Formula  Symmetry  Functional  Lowest polar transverse optical phonon frequency ωTO [cm⁻¹]
Sc6IrO12  R-3, #148  derived from displacements and Berry phases for the dielectric response (r²SCAN)  144
Gd3GaO6  Cmc21, #36  derived from displacements and Berry phases for the dielectric response (r²SCAN)  111